| Crystal | Space group | System | Method | Remark | Result |
|---|---|---|---|---|---|
| zincblende Si0.5Ge0.5 | - | O–Ga complex (O_i–Ga_Si), an ordered alloy, charge -1, atom: O with 1 Si at 1.61 Å and 1 Ge at 1.82 Å, part of the defect | PBEsol ΔSCF on r²SCAN geometries | such values missed their lab check; one k-point can split like atoms by about 0.3 eV | core-level O 1s binding-energy shift (relative to interstitial O at charge 0) -0.35 eV |
| Al2O3 on Al0.25Ga0.75N(0001) | - | O atom (bonded to 3 Al at 1.82 to 1.85 Å; 1.5 Å from the defect's centre; 3.7 Å into the amorphous Al2O3 from the interface at the Ga face (0001) of Al0.25Ga0.75N) at an O vacancy (charge +2; 2.7 Å into the amorphous Al2O3 from the interface at the Ga face (0001) of Al0.25Ga0.75N) in a stack | HSE06 ΔSCF | atoms' shifts narrowly missed their lab check; one small model of the interface; the glass has partly ordered | core-level O 1s binding-energy shift (relative to the same atom without the defect) 2.73 eV |
| amorphous gallium zinc oxide with an atomic Ga:Zn ratio of 5:1 | - | O atom (neighbours Ga at 1.84 Å (which has 4 O), Zn at 2.04 Å (3 O), Zn at 2.06 Å (4 O), Zn at 2.10 Å (5 O); 2.65 Å from the defect) at an O vacancy (charge 0; the missing O was bonded to 1 Ga and 2 Zn; nearest metals Ga at 1.5 Å, Zn at 1.6 Å, Zn at 2.5 Å, Ga at 3.2 Å and Ga at 3.5 Å) | LAK ΔSCF on r²SCAN geometries | not checked against measurements; a learned potential made the glass | core-level O 1s binding-energy shift (relative to its element's mean in the defect-free film) -0.12 eV |
| pristine Ru(0001) | - | O atom (bonded to H and C, and to Ru of the surface; donating an H bond to O) of intact adsorbed 2,2,6,6-tetramethyl-3,5-heptanedione (enol), coverage 0.63 × 10¹⁴ cm⁻² | r²SCAN ΔSCF on r²SCAN+rVV10 geometries | not checked against measurements | core-level O 1s binding-energy shift (relative to O bonded to H and C in gaseous Hthd, after adding the adsorbate-free surface's work function) -1.28 eV; initial-state part of the O 1s shift (relative to O bonded to H and C in gaseous Hthd, after adding the adsorbate-free surface's work function) 1.43 eV; final-state (screening) part of the O 1s shift (relative to O bonded to H and C in gaseous Hthd, after adding the adsorbate-free surface's work function) -2.71 eV |
| clean (001) face of TiSi2 in the C54 structure | - | O atom (in C3CoO3; bonded to C) of reacted Co(CO)3(NO) (split into C3CoO3 (on Si and Ti), N (on Si and Ti) and O (on Si and Ti)), coverage 0.64 × 10¹⁴ cm⁻² | r²SCAN ΔSCF on r²SCAN+rVV10 geometries | not checked against measurements; the thin slab distorts; the surface is metastable, as it has a lower form; other products may be lower | core-level O 1s binding-energy shift (relative to O bonded to C in gaseous Co(CO)3(NO), after adding the adsorbate-free surface's work function) -3.70 eV; initial-state part of the O 1s shift (relative to O bonded to C in gaseous Co(CO)3(NO), after adding the adsorbate-free surface's work function) -0.99 eV; final-state (screening) part of the O 1s shift (relative to O bonded to C in gaseous Co(CO)3(NO), after adding the adsorbate-free surface's work function) -2.71 eV |
| monoclinic ZrO2 | No. 14 | Nb–Hf complex (Nb_Zr–Hf_Zr), charge +1, atom: O with 1 Hf at 2.15 Å, 2 Zr at 2.18 to 2.27 Å and 1 Nb at 2.28 Å, 2.2 Å from the defect | PBEsol ΔSCF on r²SCAN geometries | such values missed their lab check | core-level O 1s binding-energy shift (relative to the same site in the perfect crystal) 0.13 eV; core-level O 1s binding-energy shift (relative to the mean over O's sites in the perfect crystal) 0.35 eV |
| hydroxylated wurtzite ZnO(0001), with 5.6 bridging OH per nm² | - | O atom (in C2H7O3Sn; bonded to C and Sn, and to Zn of the surface) of the adsorbed product of the step O-Sn(OMe)3* + H2O → O-Sn(OH)(OMe)2* + MeOH (earlier: Sn(OMe)4 monomer binds at O-H and loses OMe as MeOH), coverage 0.92 per nm² | r²SCAN ΔSCF on r²SCAN+rVV10 geometries | not checked against measurements; the slab has an unscreened polarization field; the product may have lower forms | core-level O 1s binding-energy shift (relative to O bonded to C and Sn in gaseous Sn(OMe)4) -2.47 eV; initial-state part of the O 1s shift (relative to O bonded to C and Sn in gaseous Sn(OMe)4) -1.26 eV; final-state (screening) part of the O 1s shift (relative to O bonded to C and Sn in gaseous Sn(OMe)4) -1.21 eV |
| baddeleyite-type HfO2 | - | Zr–Mg complex (Zr_Hf–Mg_Hf), charge 0, atom: O with 1 O at 1.50 Å, 1 Hf at 2.19 Å, 1 Zr at 2.22 Å and 1 Mg at 2.27 Å, 2.2 Å from the defect | HSE06 ΔSCF on r²SCAN geometries | such values missed their lab check | core-level O 1s binding-energy shift (relative to the same site in the perfect crystal) 2.52 eV; core-level O 1s binding-energy shift (relative to the mean over O's sites in the perfect crystal) 2.26 eV |